Relaxed structures from a DFT study of the reaction Al(N(CH3)2)3* → Al(N(CH3)2)2* + N(CH3)2* on Al-terminated θ-CuAl2(001) precovered with 3.3 (Cp) per nm²

They can include metastable forms and reference structures, such as a clean host or a free molecule. Learned potentials proposed many of the starting structures, and made any amorphous part.

A slab (Al80C30Cu30H30), relaxed in rev-vdW-DF2 with the first 60 atoms held:
170
Lattice="13.5152 0 0 0 13.5152 0 0 0 27.5" pbc="T T F"
Al 2.275 0.068 6
Al 5.474 0.428 6
Al 13.447 2.275 6
Al 3.131 2.635 6
Al 7.681 2.771 6
Al 10.88 3.131 6
Al 5.338 4.978 6
Al 8.537 5.338 6
Al 13.087 5.474 6
Al 2.771 5.834 6
Al 10.744 7.681 6
Al 0.428 8.041 6
Al 4.978 8.177 6
Al 8.177 8.537 6
Al 2.635 10.384 6
Al 5.834 10.744 6
Al 10.384 10.88 6
Al 0.068 11.24 6
Al 8.041 13.087 6
Al 11.24 13.447 6
Cu 0 0 7.218
Cu 9.461 1.352 7.218
Cu 5.406 2.703 7.218
Cu 1.352 4.055 7.218
Cu 10.812 5.406 7.218
Cu 6.758 6.758 7.218
Cu 2.703 8.109 7.218
Cu 12.164 9.461 7.218
Cu 8.109 10.812 7.218
Cu 4.055 12.164 7.218
Al 3.987 0.924 8.435
Al 7.186 1.284 8.435
Al 11.736 1.419 8.435
Al 1.419 1.779 8.435
Al 9.393 3.627 8.435
Al 12.591 3.987 8.435
Al 3.627 4.122 8.435
Al 6.826 4.482 8.435
Al 1.284 6.33 8.435
Al 4.482 6.69 8.435
Al 9.033 6.826 8.435
Al 12.232 7.186 8.435
Al 6.69 9.033 8.435
Al 9.889 9.393 8.435
Al 0.924 9.529 8.435
Al 4.122 9.889 8.435
Al 12.096 11.736 8.435
Al 1.779 12.096 8.435
Al 6.33 12.232 8.435
Al 9.529 12.591 8.435
Cu 0 0 9.653
Cu 9.461 1.352 9.653
Cu 5.406 2.703 9.653
Cu 1.352 4.055 9.653
Cu 10.812 5.406 9.653
Cu 6.758 6.758 9.653
Cu 2.703 8.109 9.653
Cu 12.164 9.461 9.653
Cu 8.109 10.812 9.653
Cu 4.055 12.164 9.653
Al 2.245 0.086 10.834
Al 5.303 4.965 10.766
Al 8.561 5.314 10.783
Al 13.08 5.433 10.835
Al 0.419 7.978 10.841
Al 2.65 10.381 10.782
Al 10.378 10.915 10.774
Al 0.116 11.252 10.814
Al 7.969 13.098 10.769
Al 11.229 13.477 10.808
Al 13.429 2.3 10.901
Al 3.151 2.648 10.875
Al 7.694 2.768 10.864
Al 10.867 3.136 10.938
Al 2.695 5.846 10.871
Al 4.989 8.213 10.886
Al 8.232 8.496 10.856
Al 5.45 0.434 10.959
Al 10.792 7.651 10.953
Al 5.789 10.788 10.955
Cu 5.446 2.709 12.048
Cu 9.412 1.36 12.107
Cu 6.78 6.703 12.108
Cu 2.708 8.086 12.139
Cu 12.195 9.445 12.103
Cu 8.049 10.785 12.106
Cu 3.961 12.251 12.126
Cu 13.489 0.007 12.164
Cu 1.4 4.088 12.204
Cu 10.867 5.412 12.152
Al 4.425 6.387 12.926
Al 1.595 1.736 13.036
Al 0.959 9.676 13.023
Al 11.927 11.703 13.033
Al 6.689 8.965 13.124
Al 9.875 9.432 13.069
Al 9.325 12.586 13.128
Al 6.886 4.367 13.173
Al 7.198 1.316 13.321
Al 3.666 10.101 13.305
Al 6.277 12.194 13.318
Al 4.18 0.918 13.441
Al 11.497 0.896 13.399
Al 9.648 3.519 13.438
Al 12.813 4.465 13.437
Al 8.879 6.209 13.382
Al 3.696 3.833 13.452
Al 12.249 7.26 13.474
Al 1.803 12.339 13.528
Al 1.434 6.378 13.587
C 9.907 8.504 14.857
C 4.822 10.149 14.961
C 10.711 3.079 15.137
C 9.011 7.276 15.128
C 5.971 9.132 15.082
C 4.963 1.642 15.207
C 6.498 1.812 15.249
C 11.306 7.985 15.228
C 5.549 11.487 15.18
C 11.11 1.606 15.309
C 4.385 3.075 15.323
C 12.075 3.79 15.256
H 3.384 6.457 15.299
H 0.233 12.959 15.294
H 7.962 7.492 15.367
H 5.668 8.108 15.354
C 2.314 6.539 15.523
H 12.028 8.764 15.524
H 4.91 12.312 15.524
C 1.23 12.576 15.549
C 6.718 3.225 15.6
H 9.631 9.309 15.575
H 10.311 0.928 15.651
C 5.536 3.926 15.653
H 12.004 4.805 15.677
H 2.119 8.786 15.7
H 4.126 9.999 15.816
H 7.028 1.101 15.903
H 7.687 3.634 15.895
H 5.455 4.977 15.945
H 2.29 1.002 16.031
H 4.615 1 16.031
C 12.923 2.863 16.025
H 3.533 3.178 16.01
H 10.092 3.377 16.014
C 1.78 7.802 16.018
C 6.943 9.799 15.968
H 0.697 10.43 16.034
C 6.702 11.14 16.014
C 12.355 1.629 16.088
H 1.891 4.444 16.244
C 9.748 6.515 16.154
C 11.041 6.93 16.218
C 1.327 11.293 16.243
C 2.169 13.457 16.243
C 1.67 5.505 16.319
H 0.369 3.127 16.463
H 7.768 9.299 16.473
H 12.791 0.763 16.587
H 7.313 11.867 16.553
H 9.319 5.693 16.731
H 11.802 6.515 16.875
C 0.829 7.526 16.98
C 0.761 6.104 17.165
C 2.316 11.38 17.197
C 2.84 12.721 17.195
H 0.224 8.261 17.513
H 3.633 13.085 17.848
H 0.101 5.585 17.86
H 2.647 10.575 17.852
